DFT results

At the SevenNet-l3i5+D3(BJ) (machine-learned potential) level, the (001) face of indium gallium aluminum sulfide (InGa₂AlS₆) (C2/c, no. 15) (9.3 Å film) shows a surface energy of 0.64 J m⁻².

At the mBEEF level, a (11-20)-oriented intermetallic Ba₂AuCu surface (R3m, no. 160) (11.4 Å film) (remark: doubtful: it includes the strain energy of another functional's geometry) shows a surface energy of 0.46 J m⁻².

According to LDA, a (100)-oriented intermetallic V₁₀Mo surface (C2/m, no. 12) (5.3 Å film) (remark: doubtful: it includes the strain energy of another functional's geometry) has a surface energy of 3.22 J m⁻².

According to LDA, the (11-20) surface of CaPtAs (P-6m2) (10.5 Å film) (remark: doubtful: it includes the strain energy of another functional's geometry) has a surface energy of 1.21 J m⁻².

According to r2SCAN+rVV10, the (110) surface of Pd5Al6 (C2/m) (11.0 Å film) (remark: doubtful: it includes the strain energy of another functional's geometry) has a surface energy of 1.89 J m⁻².

At the WC level, the (001) face of sodium tin selenide (Na₄SnSe₄) (P-42₁c, no. 114) (10.9 Å film) (remark: doubtful: it includes the strain energy of another functional's geometry) shows a surface energy of 0.36 J m⁻².

At the HSE03 level, a (11-20)-oriented Al₅P₂Sb₃ surface (R3m, no. 160) (8.3 Å film) (remark: doubtful: it includes the strain energy of another functional's geometry) shows a surface energy of 0.58 J m⁻².

At the PBEsol level, the (11-20) face of hafnium nitride (Hf₃N) (R-3c, no. 167) (11.0 Å film) shows a surface energy of 2.65 J m⁻².

At the MS-B86bl level, a (10-10)-oriented intermetallic TiPdAl surface (P6₃/mmc, no. 194) (7.7 Å film) (remark: doubtful: it includes the strain energy of another functional's geometry) shows a surface energy of 2.03 J m⁻².

At the optB88-vdW level, a (101)-oriented intermetallic Mg₄Pt₅Cu surface (P4/mmm, no. 123) (11.6 Å film) (remark: doubtful: it includes the strain energy of another functional's geometry) shows a surface energy of 1.96 J m⁻².

At the r2SCAN level, a (11-20)-oriented intermetallic BaCa₂Zn₂Ga₂ surface (R-3m, no. 166) (9.1 Å film) shows a surface energy of 0.82 J m⁻².

At the r2SCAN level, a (100)-oriented intermetallic Hf₂CuIn surface (I4/mmm, no. 139) (8.8 Å film) shows a surface energy of 1.74 J m⁻².

At the r2SCAN+D3(BJ) level, the (010) surface of Cs2PdBi2 (Cmcm) (15.1 Å film) shows a surface energy of 0.23 J m⁻².

At the LDA level, a (111)-oriented magnesium methanide surface (Fm-3m, no. 225) (9.4 Å film) shows a surface energy of 0.94 J m⁻².

At the PBEsol level, the (100) surface of SrAu2Zn2 (I4/mmm) (8.4 Å film) shows a surface energy of 0.93 J m⁻².

At the r2SCAN level, a (001)-oriented intermetallic ScTi₃ surface (Cmcm, no. 63) (9.3 Å film) shows a surface energy of 1.80 J m⁻².